Simulation summary

| Compound | Symmetry | System | Theory | Remark | Result |
|---|---|---|---|---|---|
| 4H-SiC | P63mc | Be on Si's site next to interstitial H, 4H polytype, charge 0, spin 1/2, on the quasi-cubic site of Si, about C1 symmetry, nucleus: C with 1 Be at 1.78 Å and 3 Si at 1.85 to 1.87 Å, 3.14 Å from the atom with the most spin | PBEsol on HSE06 geometries | - | isotropic ¹³C hyperfine coupling constant 6.00 MHz; dipolar part of the ¹³C hyperfine interaction, (A∥ − A_iso)/2 8.44 MHz; spin density integrated over the atom's Voronoi cell 0.080 electrons |
| C | Fd-3m | substitutional Sn impurity adjacent to a substitutional Mg impurity, charge +2, spin 1, about C3v symmetry, nucleus: C with 3 C at 1.50 to 1.51 Å and 1 Sn at 2.01 Å, with the most spin, mean of 3 alike | HSE06 | probably depends on the cell's size | isotropic ¹³C hyperfine coupling constant 19.0 MHz; dipolar part of the ¹³C hyperfine interaction, (A∥ − A_iso)/2 13.7 MHz; spin density integrated over the atom's Voronoi cell 0.227 electrons; local s-channel spin population (PAW-sphere projection) 0.010 electrons; site-projected net spin of p character (PAW sphere) 0.150 electrons |
| monoclinic HfO2 | - | substitutional Mg on the Hf site adjacent to substitutional C on the O site, charge 0, spin 1, on the O site with 3 Hf at a mean 2.08 Å, about C1 symmetry, nucleus: C with 1 O at 1.33 Å, 3 Hf at 2.34 to 2.74 Å and 1 Mg at 2.36 Å, part of the defect and with the most spin | HSE06 | the ground state is unsure | isotropic ¹³C hyperfine coupling constant 52.0 MHz; dipolar part of the ¹³C hyperfine interaction, (A∥ − A_iso)/2 -31.7 MHz; spin density integrated over the atom's Voronoi cell 1.236 electrons; local s-channel spin population (PAW-sphere projection) 0.036 electrons; site-projected net spin of p character (PAW sphere) 0.627 electrons |
| α-quartz SiO2 | P3221 | C on Si's site next to Zr on Si's site, charge -1, spin 1/2, about C1 symmetry, nucleus: C with 3 O at 1.31 to 1.38 Å, part of the defect and with the most spin | PBEsol on HSE06 geometries | a lower, rearranged state exists | isotropic ¹³C hyperfine coupling constant 372 MHz; dipolar part of the ¹³C hyperfine interaction, (A∥ − A_iso)/2 62.4 MHz; spin density integrated over the atom's Voronoi cell 0.599 electrons |
| wurtzite AlN | P63mc | C on N's site next to Li on Al's site, charge -2, spin 1/2, about C3v symmetry, nucleus: C with 3 Al at 1.89 Å and 1 Li at 2.21 Å, part of the defect and with the most spin | DD-PBE0 on HSE06 geometries | - | isotropic ¹³C hyperfine coupling constant 43.1 MHz; dipolar part of the ¹³C hyperfine interaction, (A∥ − A_iso)/2 60.2 MHz; spin density integrated over the atom's Voronoi cell 0.694 electrons |
| beta-Si3N4 | - | substitutional Ge on the Si site adjacent to substitutional C on the Si site, charge +1, spin 1/2, about C1 symmetry, nucleus: C with 3 N at 1.38 to 1.40 Å, part of the defect, 2.55 Å from the atom with the most spin | r²SCAN on HSE06 geometries | in a test radical the isotropic part was over 25% off the all-electron value | isotropic ¹³C hyperfine coupling constant 0.23 MHz; dipolar part of the ¹³C hyperfine interaction, (A∥ − A_iso)/2 0.77 MHz |
| monoclinic ZrO2 | P21/c | C on O's site next to Ga on Zr's site, charge +2, spin 1/2, on the O site with 3 Zr at a mean 2.09 Å, about C1 symmetry, nucleus: C with 2 O at 1.34 Å, 1 Ga at 1.90 Å and 1 Zr at 2.68 Å, part of the defect and with the most spin | HSE06 | - | isotropic ¹³C hyperfine coupling constant 51.6 MHz; dipolar part of the ¹³C hyperfine interaction, (A∥ − A_iso)/2 45.7 MHz; spin density integrated over the atom's Voronoi cell 0.480 electrons; local s-channel spin population (PAW-sphere projection) 0.015 electrons; site-projected net spin of p character (PAW sphere) 0.223 electrons |